First-principles data

| crystal | space group | system | functional | result |
|---|---|---|---|---|
| cubic I3RbSn | - | - | PBEsol | compression modulus 18 GPa |
| orthorhombic O3SiZn | Ibam | +0.5% uniaxial deformation along [010] | PBEsol | CBM effective mass 0.46 m₀ |